Simulation summary

rev-vdW-DF2 predicts that a nanosheet of boron nitride [Fmm2] (layer count 3) has an electron affinity of 2.09 eV. In experiments on BN (cubic, F-43m), the electron affinity is -0.3 eV.
DFT-PBE gives a nanosheet of MoSTe [Cm] (layer count 2) (remark: doubtful) an electron affinity of 3.61 eV.
HSE06@PBE predicts that a nanosheet of SnSSe [Cm] (layer count 1) (remark: doubtful) has an electron affinity of 5.05 eV.
DFT-PBE gives the (100) face of LaSi2NbO8 [I-4m2] (film 6.9 angstroms in thickness) an electron affinity of 4.77 eV.
r²SCAN+rVV10 gives the (0001) face of ScInO3 [R-3] (film 14.2 angstroms in thickness) an electron affinity of 2.92 eV.
DFT-PBE predicts that the (010) face of α-lead(II) fluoride (film 5.8 angstroms in thickness) has an electron affinity of 1.87 eV.
revPBE predicts that the (11-20) face of Ga3AsSb2 [P3m1] (film 8.6 angstroms in thickness) has an electron affinity of 3.66 eV.
PBE+U gives the (110) face of titania (anatase) (film 4.0 angstroms in thickness) an electron affinity of 3.72 eV. Measurements on TiO2 (anatase, I41/amd) find an electron affinity of 3.9 eV.
HSE06@PBE gives the (10-10) face of Mg2SnZn3S3Se3 [P31m] (film 18.1 angstroms in thickness) an electron affinity of 3.27 eV.
DFT-r2SCAN gives the (010) face of tantala [Pmmn] (film 19.5 angstroms in thickness) an electron affinity of 4.41 eV. Experiment gives Ta2O5 (phase not stated) an electron affinity of 3.3 eV.
DFT-PBE predicts that the (100) face of AuPS4 [I-4] (film 16.4 angstroms in thickness) has an electron affinity of 5.42 eV.
DFT-HSE06 gives the (100) face of Li4AgCl5 [I4/mmm] (film 5.6 angstroms in thickness) an electron affinity of 2.95 eV.
HSE06@PBE predicts that a nanosheet of rhombohedral molybdenum disulphide (layer count 2) (remark: doubtful) has an electron affinity of 3.77 eV. Experimentally, MoS2 (P63/mmc) has an electron affinity of 4 eV.
HSE06@PBE gives a nanosheet of ordered In0.5Ga0.5Se [R3m] (layer count 3) (remark: doubtful) an electron affinity of 4.61 eV.
MS2 predicts that the (110) face of cubic gallium(III) arsenide (film 16.3 angstroms in thickness) has an electron affinity of 4.09 eV. Experimentally, it has an electron affinity of 4.07 eV (single crystal, (110) face, photoelectric threshold minus gap).
DFT (LDA) gives the (100) face of TiPtSi2 [Pmn21] (film 3.6 angstroms in thickness) an electron affinity of 4.06 eV.
DFT-PBE predicts that the (10-10) surface of wurtzite SiGe [P63mc] (13.5 Å film, hydrogen-capped) has an electron affinity of 3.62 eV.
DFT-PBE gives the (001) surface of diamond-cubic Ge [Fd-3m] (14.4 Å film, hydrogen-capped) an electron affinity of 4.04 eV.
PBEsol+D3 gives a nanosheet of ordered InSe0.5S0.5 [P-3m1] (layer count 1) (remark: doubtful) an electron affinity of 4.41 eV.
DFT-r2SCAN predicts that the (110) face of thallium lead iodide [Cmcm] (film 13.1 angstroms in thickness) has an electron affinity of 3.49 eV.
HSE06@PBE predicts that the (11-20) face of ferroelectric lithium tantalate (film 10.4 angstroms in thickness) has an electron affinity of 2.59 eV.
DFT-r2SCAN gives the (110) face of zinc blende aluminum arsenide [F-43m] (film 4.1 angstroms in thickness) an electron affinity of 3.59 eV. In experiments on AlAs (zincblende, F-43m), the electron affinity is 3.5 eV (298 K).
DFT-PBEsol gives the (010) face of Sc2TiSiO7 [Cm] (film 8.7 angstroms in thickness) an electron affinity of 2.50 eV.
PBE+D3(BJ) predicts that a nanosheet of BiSbTe3 [R3m] (layer count 1) (remark: doubtful) has an electron affinity of 4.26 eV.